amorphous form of InGaZnO4, Zn atom (bonded to 4 O; 3.83 Å from the defect) at an O vacancy holding one H (charge +1; as H on metal; the missing O was bonded to 1 In and 2 Zn; nearest metals Zn at 2.0 Å, In at 2.1 Å, Zn at 2.3 Å, Ga at 2.8 Å and Ga at 3.0 Å); LAK on r2SCAN geometries (remark: such values missed their lab check; a learned potential made the glass); ⁶⁷Zn C_Q: 23.6 MHz